DFT results

When Sc4CoNi3Ga8 (Cm) is calculated with DFT-HSE06, the E_form is -0.65 eV atom⁻¹. We ran SevenNet-0 (machine-learned potential) on Y3C2 (R-3m) and found that its c44 is 11.34 GPa, its Poisson's ratio (Voigt–Reuss–Hill average) is 0.327, its longitudinal sound velocity vl (polycrystalline) is 4.664 km s⁻¹, its S-wave velocity of the polycrystalline material is 2.365 km s⁻¹ and its elastic Debye temperature θD is 286.6 K. When PdY8 (P-62m, hexagonal) (-2.4% biaxial strain in the (0001) plane) is calculated with DFT-r2SCAN, the electronic density of states near the Fermi level (within about 0.2 eV) is 1.165 states/eV per atom, the elastic strain energy is 8.255 meV atom⁻¹ and the mean in-plane stress σ∥ (positive = tensile) is -2.047 GPa. We ran DFT-HSE06 on Sn2AuSb3 (Cm, monoclinic) (remark: doubtful: it includes the strain energy of another functional's geometry) and found that its E_form is 0.01 eV atom⁻¹. We ran DFT-PBEsol on CrRbSe2O8 (P-3, trigonal) (spins 120° spiral) and found that its mean nearest-neighbor separation is 1.803 Å. We ran r²SCAN+rVV10 on YHgSTe (R-3m) and found that its theoretical band-gap energy is 0.00 eV. We ran SCAN on YbFCl (P4/nmm, tetragonal) (remark: doubtful) and found that its hole conductivity effective mass (directional harmonic mean) is 1.250 m₀. When BiRu2O6 (P-31m, trigonal) (+3% biaxial strain in the (0001) plane) is calculated with DFT (LDA) (remark: doubtful: the average over energy may be far from the value at the Fermi level itself, and can even change the other way), the electronic density of states near the Fermi level (within about 0.2 eV) is 0.751 states/eV per atom.